Within DFT-r2SCAN, a Si dangling bond (backed by two O and one Si) near the interface of SiO2 on Si(110) (1.4 Å into the amorphous SiO2 from interface 1, total charge 0, reaction: among the atoms of Si• + H2S, a step that breaks S-H and forms Si-H) (remark: one path at one site in one model; the reactants have a lower arrangement; the products have a lower arrangement; not checked against measurements) is found to have a reaction energy ΔEr (EFS − EIS) of -0.18 eV.
Within rev-vdW-DF2, the reaction CH3C(CH2)O* → CH3C(CH)O* + H* on Pt(111) (remark: not checked against measurements) is found to have a ΔE of reaction with adsorbates at infinite separation of -0.17 eV.
Within r2SCAN molecular dynamics, one impact of a neutral 50 eV Ar atom on rearranged form of amorphous SiO2 with F (incident at 30° from the normal, on a line that passes 1.24 Å from O 2.6 Å below the top and 1.90 Å from Si 4.0 Å below the top, slab at 0 K, depths below the host's highest atom, negative above it) (remark: one trajectory, not a mean; a learned potential made the glass) is found to have a kinetic energy of the substrate at t = 0.8 fs of 0.00 eV, a kinetic energy of the substrate at t = 5 fs of 0.00 eV, a kinetic energy of the substrate at t = 9.2 fs of 0.01 eV, a kinetic energy of the substrate at t = 13.4 fs of 0.02 eV, a kinetic energy of the substrate at t = 17.6 fs of 0.07 eV and a kinetic energy of the substrate at t = 21.9 fs of 0.15 eV.
Within DFT-r2SCAN, polar o-HfO2 with 6.25% of the cations replaced by La and 1.56% of the O sites left vacant as compensation (on a (111) polar-phase template at 0% epitaxial strain, in its own energetically favored orientation, one Hf30La2O63 quasirandom configuration) (remark: not checked against measurements) is found to have a relative energy (polar Pca2_1 film = 0) of 0.0 meV per formula unit.
Within optB88-vdW//rev-vdW-DF2, the reaction Ir(CH2CHCHCH2)(Cp)* + O* → Ir(CH2CHCCH2)(Cp)* + OH* on Ir(111) precovered with 7.4 O per nm² (1.61 nm² of surface per periodic cell) (remark: the same calculation in rev-vdW-DF2 missed its lab check on clean surfaces' barriers; the barrier may be too high, as the path starts above the reactants' lowest state; a lower path, on which other bonds change too, may exist; the clean surface's cell may differ in width; the clean surface's value is doubtful) is found to have a coverage-induced shift of the transition-state energy from its clean-surface value, both relative to the gas phase of 1.68 eV.
Within PBE0-D3(BJ)//ωB97X-D3(BJ), the gas-phase ion-pair formation e⁻ + MgCpCl → MgCp⁺ + Cl⁻ + e⁻ (remark: not checked against measurements) is found to have a thermochemical threshold at 0 K of 7.88 eV.
Within r2SCAN ΔSCF on r2SCAN+rVV10 geometries, a Zr atom (in Cl3Zr; bonded to 3 Cl, and to 2 Si of the surface) of reacted ZrCl4 (split into Cl3Zr (on Si) and Cl (on Si)) on bare Si(111), with adatoms and rest atoms (2×2) (coverage 0.65 per nm²) (remark: not checked against measurements; the real surface's full reconstruction is left out; other products may be lower; less sure, as electrons probably drifted into a level that the hole pulls down; less sure for a transition metal in a compound) is found to have a Zr 3d5/2 BE shift from Zr with 4 bonded Cl neighbors in ZrCl4 vapor of -3.65 eV and a Zr 3d5/2 BE shift due to final-state effects, referenced to Zr with 4 bonded Cl neighbors in ZrCl4 vapor of -2.52 eV.
the WF6⁺ + THF + 2 e⁻ channel of gas-phase electron-impact ionization of WF6(thf) (thf: tetrahydrofuran) was studied in r2SCAN-D4//ωB97X-D3(BJ) (remark: not checked against measurements), where its thermochemical threshold at 0 K equals 13.99 eV.
Within rev-vdW-DF2//r2SCAN+rVV10, the reaction AsH2C(CH3)3(g) → AsHC(CH3)3* + H* (dissociative adsorption; AsHC(CH3)3 goes to the Ga atom and H to the As atom) at two bonded surface atoms (bare Ga and bare As) on clean GaAs(110) surface (cell cross-section 1.35 nm² parallel to the surface) (remark: r2SCAN+rVV10 missed its lab check on barriers) is found to have an Ea from the adsorbed state of 1.16 eV, a saddle-point energy relative to the separated reactants of 0.35 eV and a reverse barrier of 1.01 eV.
Within G0W0@ωB97X-D3(BJ)//ωB97X-D3(BJ), gaseous Zn(OMe)2 (name: dimethoxozinc) (remark: not checked against measurements) is found to have an electron binding energy of occupied level 2, numbered downward from the highest with degenerate levels taken together of 10.6 eV, an electron binding energy of occupied level 3, numbered downward from the highest with degenerate levels taken together of 10.9 eV, an electron binding energy of occupied level 4, numbered downward from the highest with degenerate levels taken together of 14.3 eV, an electron binding energy of occupied level 5, numbered downward from the highest with degenerate levels taken together of 14.5 eV, an electron binding energy of occupied level 6, numbered downward from the highest with degenerate levels taken together of 15.2 eV and an electron binding energy of occupied level 7, numbered downward from the highest with degenerate levels taken together of 15.3 eV.
Within binary-encounter-Bethe (BEB) theory on G0W0 levels//ωB97X-D3(BJ), gaseous SiI (name: iodosilylidyne radical) (remark: this method missed its lab check) is found to have a maximum total electron ionization cross section σ_max of 10.0 Å².
Within r2SCAN+rVV10, the reaction 1/2 H2(g) → H(surface) on initially clean GaN(10-10) after adsorption of 6.1 H atoms per nm² (simulation cell with a 0.99 nm² cross-section parallel to the surface) (remark: not checked against measurements) is found to have a cumulative average reaction energy up to this coverage, starting from zero of -0.97 eV and an avg. reaction energy, initial coverage 4.1 nm⁻², final coverage as stated of -0.89 eV.
gaseous AlMe2(NEtMe) (name: (ethylmethylamido)dimethylaluminium) was studied in binary-encounter-Bethe (BEB) theory on G0W0 levels//ωB97X-D3(BJ) (remark: this method missed its lab check), where its maximum total electron ionization cross section σ_max equals 21.4 Å².
Within HISS, the complex formed by boron replacing silicon and a silicon-on-nitrogen antisite defect in β-silicon nitride (No. 176) (3-fold Si-coordinated N site, mean distance 1.73 Å, total magnetic moment 1 μB for q = -1 and 0 μB for q = -2, metastable configuration for q = -2) (remark: one charge is never the lowest (negative U); the same atoms are lower as another defect; such barriers missed their lab check, and real ones can be far lower) is found to have a classical e⁻ capture barrier (CCD curve crossing, q_initial = -1) of 0.02 eV and a Marcus barrier height for electron trapping at the defect with charge -1 of 0.02 eV.
a rearranged form of bare C54-TiSi2(001), after adsorbing 0.6 S per nm² (simulation cell with a 1.57 nm² cross-section parallel to the surface) was studied in r2SCAN+rVV10 (remark: a rebuilt layer, which a real surface needn't reach; from a provisional projection), where its mean S-Ti ICOHP for added S bonded to 2 Si and 1 Ti equals -2.56 eV, its mean ICOBI bond order per S–Ti bond for added S bonded to 2 Si and 1 Ti equals 0.50, its mean ICOHP(S–Si) for added S with 2 Si and 1 Ti neighbours equals -4.99 eV and its mean S–Si ICOBI bond order of added S atoms bonded to 2 Si and 1 Ti equals 0.72.
An H atom (neighbours Ga at 1.62 Å (which has 3 O), Zn at 1.73 Å (3 O); nearest O at 2.72 and 2.72 Å) at an O vacancy with one H 2.1 Å away (charge +1; as H on metal; the missing O was bonded to 3 Ga; the metals nearest to the vacant site are Ga at 1.9 Å, Ga at 2.2 Å, Ga at 2.4 Å, Zn at 2.6 Å and Zn at 2.7 Å) in amorphous Ga-Zn oxide (Ga:Zn = 1:2) was studied in HSE06 on r2SCAN geometries (remark: such values missed their lab check, which had only other elements; a learned potential made the glass), where its C_Q (e²qQ/h) of ²H equals 0.067 MHz and its asymmetry parameter η of the electric field gradient tensor equals 0.49.